Calculated properties

With r²SCAN, we obtain for a Ga atom (bonded to 4 O at 1.82 to 1.87 Å) in amorphous gallium zinc oxide with an atomic Ga:Zn ratio of 1:1 (pristine, quenched model 8) (remark: such values missed their lab check; a learned potential made the glass) a ⁷¹Ga NMR quadrupolar coupling parameter C_Q of 10.1 MHz and an EFG asymmetry parameter η of 0.72.
Calculations on chlorine transfer to the surface (SiH2Cl2* → SiH2Cl* + Cl*) on Si-terminated C54-TiSi2(111) with an initial I adatom density of 5.9 nm⁻² (supercell area of 1.36 nm²) with optB88-vdW//rev-vdW-DF2 (remark: the same calculation in rev-vdW-DF2 missed its lab check on clean surfaces' barriers; the layer has a lower arrangement that the search missed; the surface itself rearranges; counts from the reactant's rearranged layer; the saddle is mainly another motion than the bond's breaking; it binds differently on the clean surface; the clean surface's value is doubtful) yield a ΔE_TS relative to the clean surface (gas-phase reference for both) of 1.17 eV.
Calculations on a Hf atom (bonded to 4 O at 2.07 to 2.12 Å and 3 N at 2.42 to 2.61 Å; 2.6 Å from the defect's centre; 0.8 Å into the amorphous HfO2 from the interface at the N face (000-1) of GaN) at an N dangling bond (backed by three Ga) (charge -1; 0.9 Å into the GaN from the interface at the N face (000-1) of GaN) in a stack of HfO2 layer on the (0001) surface of GaN with HSE (remark: one small model of the interface) yield an IAO partial charge on Hf in the ground state of 1.59 e.
Calculations on the gas-phase ligand exchange Ti(CH3)2Cp2 + AlCl3 → Ti(CH3)Cp2Cl + Al(CH3)Cl2 with ωB97M-V//ωB97X-D3(BJ) (remark: not checked against measurements) yield a reaction enthalpy ΔH_r (298 K) of -46.0 kJ/mol, a Gibbs free energy of the products relative to the reactants at 100 °C and 1 bar of -53.5 kJ/mol, a Gibbs free energy of the products relative to the reactants at 200 °C and 1 bar of -55.1 kJ/mol, a Gibbs free energy of the products relative to the reactants at 300 °C and 1 bar of -56.5 kJ/mol and a Gibbs free energy of the products relative to the reactants at 400 °C and 1 bar of -57.9 kJ/mol.
With r²SCAN, we obtain for Pt on an interstitial site at the Frank sessile partial dislocation of interstitial type in silicon (Fd-3m) (Burgers vector 1/3⟨111⟩, line along ⟨110⟩, fault plane (111), core structure: 5/7 ring, with every atom fourfold, one defect per 15.4 Å of line) (remark: this method missed its lab check) a dislocation binding energy of the defect with charge 0, positive if attractive of 1.91 eV.
With r2SCAN+rVV10, we obtain for R3m γ-InSe with 3.12% N_Se (N concentration 5.3×10²⁰ cm⁻³) (bulk layered crystal, periodic array of neutral dopants, site beside 3 In (in its layer's upper half, along z), at the undoped r2SCAN+rVV10 lattice, site symmetry 3m) (remark: not checked against measurements; another form is close in energy, and other methods may prefer it) a relative change in lattice parameter perpendicular to c at zero stress of -0.352 %, a ratio of linear lattice strain to dopant concentration, ε/N of -7.06 Å^3 and a calculated E_g(strained) − E_g(unstrained) for the dopant-induced lattice strain alone of 0.031 eV.
With r²SCAN, we obtain for a carbon substitutional on aluminum paired with an oxygen vacancy (CAl–VO) in alpha-aluminum oxide (total magnetic moment 0 μB for q = +3 and 1 μB for q = +2, metastable configuration at q = +2) (remark: it has rearranged away from the named sites; one charge is never the lowest (negative U); an unsure charge correction; such values missed their lab check) a FWHM at 0 K of the luminescence from electron capture by a centre of charge +3 of 0.71 eV and a photoluminescence linewidth at 0 K for recombination of a valence-band hole with the defect in charge state +2 of 0.80 eV.
Calculations on silicon–bromine bond cleavage by HF in aqueous media on a halogen-etched silicon surface modeled as a Si(SiH3)3–Br cluster (1 M etchant, 3 more waters treated explicitly, associative channel) with DLPNO-CCSD(T)/CBS//B3LYP-D4 plus ωB97M-V/SMD solvation (remark: this method missed its lab check; the change with temperature is unreliable) yield a common logarithm of the transition-state theory (TST) rate per bond per second in 1 molar etchant at 80 °C of 5.0.
Calculations on a cluster of 2 Sb atoms on a single layer of 1T-SnS2 (lowest-energy flat-lying configuration) with r2SCAN+rVV10 yield a shortest intracluster Sb–Sb distance of 2.72 angstrom, a min. distance to a surface sulfur atom of 2.46 angstrom, a net Bader charge of the cluster of 0.67 e, a cluster net spin magnetic moment from Hirshfeld analysis of 0.0 μB and an E_adh (vs. isolated cluster at its as-adsorbed geometry, positive if bound) of 0.55 eV.
With HSE, we obtain for a cobalt substitutional on scandium (CoSc) in cubic scandia (substitutional 8a site bonded to 6 O, mean bond length at the site 2.12 Å, atoms exchanged with the pure elemental phases) (remark: a hybrid suits this metal reservoir poorly; not checked against measurements) a defect formation energy E^f for a mid-gap Fermi level of 5.91 eV, a ground-state defect charge for E_F − E_V = E_g/2 of -1 e, a formation energy at the VBM for charge state +4 of 5.22 eV, a formation energy at the VBM for charge state +3 of 5.33 eV, a formation energy at the VBM for charge state +1 of 5.58 eV and a formation energy at the VBM for charge state 0 of 6.63 eV.
With ωB97M-V/SMD//B3LYP-D4, we obtain for the aqueous cleavage of the Si-O bond of Si(OSiH3)F2-OSiH3 (a cluster model of SiO2) by H3PO4 (4 further explicit waters, etchant at 1 mol/L, associative path) (remark: this method missed its lab check) a Gibbs free energy of the reactant complex relative to the separated reactants at 25 °C of 29.1 kJ/mol, a first transition-state free energy referenced to the reactants at infinite separation (silicon–oxygen bond formation, 25 °C) of 48.2 kJ/mol, a Gibbs energy change from the separated reactants to the first intermediate (adduct) at 25 °C of 30.0 kJ/mol, a ΔG(IM2) relative to isolated reactants (adduct, T = 25 °C) of 48.3 kJ/mol, a TS3 free energy vs. free reactants (Si-O bond rupture, 25 °C) of 55.5 kJ/mol and a ΔG of the product complex vs. separated reactants (25 °C) of 45.8 kJ/mol.
With LAK ΔSCF on r2SCAN geometries, we obtain for an Al atom (bonded to 4 O at 1.77 to 1.88 Å; 2.6 Å from the defect's centre; 2.5 Å into the amorphous Al2O3 from the electrode's outer plane) at H on O's site (1.0 Å outside the electrode's outer plane) in a stack of sandwich of non-crystalline Al2O3 between molybdenum (110) slabs enriched in oxygen by 6.2 atoms per nm² (remark: atoms' shifts narrowly missed their lab check; one small model of the interface; the stack has a lower, rebuilt form; the oxide's binding energies are probably too high) a Fermi-level-referenced Al 2p binding energy (calibrated with one measured line) of 74.42 eV.
With r²SCAN, we obtain for a Zn atom (bonded to 4 O at 1.93 to 2.10 Å) in amorphous indium zinc oxide with an atomic In:Zn ratio of 1:3 (pristine, quenched model 6) (remark: such values missed their lab check; a learned potential made the glass) a C_Q(⁶⁷Zn) of 22.1 MHz and an EFG asymmetry parameter η of 0.74.
With HSE, we obtain for Li on Ga's site in β-Ga2O3 (C2/m) (charge +1, spin 3/2, on the Ga site with 4 O at a mean 1.84 Å, about Cs symmetry, nucleus: Li with 4 O at 1.81 to 1.93 Å, part of the defect, 1.93 Å from the atom with the most spin) (remark: the ground state is unsure) a ⁷Li principal hyperfine coupling constant of smallest magnitude of -2.56 MHz, an intermediate-magnitude principal component of the ⁷Li HFC tensor of -2.83 MHz and a largest-magnitude principal value of the ⁷Li hyperfine tensor of -4.65 MHz.
Calculations on a C atom (in C3H8N; bonded to 3 H and C) of the adsorbed product of the step Hf(NEtMe)4 → Hf(NEtMe)3* + NEtMe* on low-quartz SiO2(0001), bare, siloxane-terminated (at a coverage of 0.70/nm²) with PBEsol ΔSCF on r2SCAN+rVV10 geometries (remark: its lab check passed, but had no case like this; the product may have lower forms) yield an E_B(C 1s) (adsorbate-free surface E_vac = 0, calibrated to one experimental line) of 290.84 eV.
With HSE, we obtain for a niobium substitutional on aluminum (NbAl) in ordered In0.125Al0.875N (Cm) (ordered alloy, Wyckoff position 4b, coordinated by 4 N at an average distance of 1.90 Å) a zero-phonon line for hole capture in charge state +1 of 2.56 eV, a relaxation energy for hole capture in charge state +1 of 0.76 eV, a mean energy of the phonons coupled to hole capture by a centre of charge +1 of 87 meV, a lower bound on the Huang–Rhys factor S for hole capture in charge state +1 of 8.8, a classical barrier for nonradiative hole capture in charge state +1 of 1.06 eV and a photoluminescence peak energy for radiative recombination of a valence-band hole with the defect in charge state +1 of 1.80 eV.
Calculations on gaseous Co(CO)2(NO)(thf) (name: dicarbonyl(nitrosyl)(tetrahydrofuran)cobalt) with binary-encounter-Bethe (BEB) theory on Hartree-Fock orbitals with an ωB97M-V threshold (remark: not checked against measurements; its ionization threshold is unsure; Hartree-Fock's electronic state differs from DFT's, so it's rougher; spin-contaminated) yield an electron-impact TICS at 50 eV of 18.1 Å², an electron-impact TICS at 70 eV of 20.4 Å², an electron-impact TICS at 100 eV of 21.0 Å², an electron-impact TICS at 200 eV of 18.2 Å², an electron-impact TICS at 500 eV of 11.5 Å² and an electron-impact TICS at 1000 eV of 7.22 Å².
Calculations on a free-standing (10-10) La2O3 slab (hexagonal, P-3m1) comprising 4 cation layers (2 H2O adsorbed per side per 48 Å², (2×1) surface unit cell, indices of the 3.9 × 3.9 × 6.1 Å bulk cell) with LDA on r2SCAN+rVV10 geometries (remark: the same calculation in r2SCAN+rVV10 missed its lab check; the bare film is only metastable) yield a [E(slab + n H2O) − E(bare slab) − n E(H2O)]/n of -2.363 eV.
With binary-encounter-Bethe (BEB) theory on G0W0 levels//ωB97X-D3(BJ), we obtain for gaseous ZrMeF2 (name: difluoro(methyl)zirconium) (remark: not checked against measurements) an electron-impact TICS at 8 eV of 0.0658 Å², an electron-impact TICS at 10 eV of 0.354 Å², an electron-impact TICS at 12 eV of 0.819 Å², an electron-impact TICS at 15 eV of 1.60 Å², an electron-impact TICS at 20 eV of 3.78 Å² and an electron-impact TICS at 30 eV of 6.79 Å².
With a mean-field microkinetic model on optB88-vdW//rev-vdW-DF2 (worse than guessing on published processes), we obtain for thermal ALD of TiN on N/Ti-terminated TiN(100) from Ti(N(CH3)2)2Cl2, then N2H4 (doses: 10 Pa for 2 s then 100 Pa for 10 s, with 5 s purges) (remark: this model missed its lab check; the model lacks some of a nitride's states, so a lack of growth may be false; growth from the precursor alone may be false; the model has no sink for the precursor's carbon, so any that stays limits growth; no growth of TiN; that may be false, as this functional puts deposition too far uphill) a net N gain per ALD cycle at a substrate temperature of 100 °C of 0.00 atoms/nm², a net Ti gain per ALD cycle at a substrate temperature of 100 °C of 0.00 atoms/nm², a net N gain per ALD cycle at a substrate temperature of 200 °C of 0.00 atoms/nm², a net Ti gain per ALD cycle at a substrate temperature of 200 °C of 0.00 atoms/nm², a net N gain per ALD cycle at a substrate temperature of 300 °C of 0.00 atoms/nm² and a net Ti gain per ALD cycle at a substrate temperature of 300 °C of 0.00 atoms/nm².
With HSE06-D3//r2SCAN+rVV10, we obtain for hexafluoroacetylacetone (enol) adsorbed on a free monolayer of h-BN (not dissociated, surface concentration 0.74E14 cm-2) (remark: not checked against measurements) an adsorption energy (negative if bound) of -0.47 eV.
Calculations on a single Cu adatom on Al(111) with 0.25 ML Ag substituted into the top layer with r2SCAN+rVV10 (remark: the added element's arrangement is assumed) yield a minimum adatom–Al distance at the TS of the lowest-barrier hop of 2.31 angstrom, an elevation above the unadsorbed surface's outermost atom at the activated state of the easiest hop of 1.58 angstrom and an absolute Hirshfeld spin moment of the adatom at the saddle point of the easiest hop of 0.00 μB.
Calculations on the post-reaction complex of the gas-phase protolysis TiH3I + H2 → TiH4 + HI (calculated as a singlet) with ωB97X-D3(BJ) yield a S − S(separated reactants) at 298 K and 1 bar of -91.6 J/(mol K) and a net Hirshfeld charge on the first reactant moiety of 0.10 e.
Calculations on an excess oxygen atom in a-W39Si23N38 (single periodic cell, highest barrier point of the easiest cell-spanning diffusion path, surrounded by Si at 1.78 Å, Si at 1.89 Å, W at 2.44 Å, static energies without ZPE) with r²SCAN (remark: not checked against measurements; for H in metallic glasses such barriers are mostly above the measured ones; a learned potential made the glass) yield a per-atom permeation barrier with respect to gaseous triplet O2 of -0.83 eV and an E_a for diffusion of 3.57 eV.
Calculations on the aqueous cleavage of the Si-C bond of SiF3-CH(SiH3)2 (a cluster model of SiC or SiCO) by water (3 further explicit waters, in pure water, associative path) with ωB97M-V/SMD//B3LYP-D4 (remark: this method missed its lab check; a structure keeps a stray imaginary mode) yield an electronic energy of the exit-channel complex relative to the separated-reactant asymptote of -104.8 kJ/mol.
With HSE06 ΔSCF, we obtain for a Ge atom (bonded to 1 F at 1.78 Å and 3 Ge at 2.45 to 2.46 Å; bonded to the added F; 0.7 Å into the Ge from the interface) at a Ge dangling bond (backed by three Ge) with added F (charge 0; 0.1 Å into the amorphous HfO2 from the interface) in a stack of HfO2/Ge(001) interface (remark: atoms' shifts narrowly missed their lab check; one small model of the interface; includes a wider rearrangement of the stack; atoms move off their sites) a Ge 2p core-level shift relative to the same atom in the defect-free structure of 0.36 eV.
With PBEsol on rescaled r2SCAN geometries, we obtain for brittle cleavage parallel to the (001) crystallographic plane of palladium monosilicide (Pnma) (MnP-type (b shortest, c longest axis), stepped cut, in-plane cell 6.56 Å × 6.56 Å at 116°) (remark: not checked against measurements) a relaxed work of separation W_sep for the lowest-energy structure found with r2SCAN (both surfaces combined) of 3.03 J m-2.
Calculations on the H in-diffusion saddle point for the Si termination of TaSi2(10-12) (9.8 H nm⁻² adsorbed layer with 10 atoms per cell, most weakly bound atom, between its lowest-energy site at depth 0 to 2.15 Å and that at depth 2.15 to 4.3 Å, other atoms of the layer left on the surface) with rev-vdW-DF2 (remark: the saddle leads to a state with another adatom moved) yield a z(H) − z(top atoms of clean surface) of -1.20 angstrom, a shortest H–Si distance of 1.70 angstrom, a shortest H–Ta distance of 1.84 angstrom, a distance between H and its nearest H neighbour in the adsorbed layer of 2.21 angstrom and an AIM atomic charge q_H of -0.69 e.
With r2SCAN+rVV10//rev-vdW-DF2, we obtain for Ni(CO)4 adsorbed on Al/Ni-terminated NiAl(110) (remark: the same calculation in rev-vdW-DF2 missed its lab check) an adsorption energy E_ads (negative = bound) of -2.12 eV and a formation energy taking Ni(s), CH4(g), H2O(g) and H2(g) as the reference states of 7.20 eV.
With binary-encounter-Bethe (BEB) theory on G0W0 levels//ωB97X-D3(BJ), we obtain for gaseous SiH2(py) (name: dihydrido(pyridine)silicon) (remark: not checked against measurements) a Maxwellian electron-impact ionization rate coefficient at T_e = 2 eV of 1.7e-15 m³/s, a Maxwellian electron-impact ionization rate coefficient at T_e = 3 eV of 8.3e-15 m³/s, a Maxwellian electron-impact ionization rate coefficient at T_e = 5 eV of 3.8e-14 m³/s and a Maxwellian electron-impact ionization rate coefficient at T_e = 10 eV of 1.5e-13 m³/s.
With PBEsol ΔSCF on r2SCAN+rVV10 geometries, we obtain for a C atom (in C4H10O2P; bonded to 2 H, C and P) of reacted BuPO3H2 (split into C4H10O2P (on W) and OH (on W)) on bare W(110) (coverage 0.67 per nm²) (remark: its lab check passed, but had no case like this; other products may be lower) a C 1s core-level binding energy relative to E_F (calibrated against one experimental peak) of 284.87 eV.
With PBEsol on r2SCAN geometries, we obtain for the recoil ejection of Hf from the surface of initially clean monoclinic HfO2(-111) with 0.8 S per nm² substituted for O (Hf given momentum along the outward surface normal, 5 Hf-O and 1 Hf-S bonds to the rest of the surface, Δz = 1.13 Å below the highest atom, 1.31 nm² cell, 0 K) (remark: not checked against measurements) a frozen-geometry removal energy E_rem of neutral Hf of 23.57 eV.